First-principles data

| Compound | Case | Functional | Remark | Relative weight of the specified vibration in the band [%] |
|---|---|---|---|---|
| SiO2(101) (α-cristobalite, 4.9 single silanols/nm²) | band of the bend of OH bonded to Si (the lower in wavenumber of 2 such; one mode per cell) at the reacting site after the step Mg-O-H* + Hf(NMe2)4 → Mg-O-Hf(NMe2)3* + HNMe2 (earlier: MgCp2 binds at O-H and loses Cp as CpH, then H2O replaces the grafted group's Cp with OH, releasing CpH), 1.6 nm² cell | r2SCAN+rVV10 | the product may have lower forms | 79 |